When BeHg2PbTe4 [R3m] is calculated with r2SCAN, the formation energy is -0.2 eV atom⁻¹.
When SnGa2BaO6 [P4/mmm] is calculated with PBEsol, the formation energy is -1.7 eV atom⁻¹.
We ran PBEsol on Ti3Ta2Si4 [P21/c] and found that its formation energy is -0.8 eV atom⁻¹.
We ran BLYP on Ti2Si2MoC5 [P3m1] (P3m1 order with 12% unlike pairs) (remark: doubtful: it includes the strain energy of another functional's geometry) and found that its formation energy is -0.1 eV atom⁻¹.
When In7Ag2LaCa2 [R-3m] is calculated with SevenNet-0 (machine-learned potential), the formation energy is -0.4 eV atom⁻¹.
When Ti2ZrPb3O9 [Pm] is calculated with MACE-MPA-0 (machine-learned potential), the formation energy is -2.5 eV atom⁻¹.
We ran PET-OMat-S (machine-learned potential) on Ca2Ni4AgAs3 [P-4m2] and found that its formation energy is -0.5 eV atom⁻¹.
When ordered TiBr2.5I0.5 [Amm2] is calculated with LDA (remark: doubtful: it includes the strain energy of another functional's geometry), the formation energy is -1.5 eV atom⁻¹.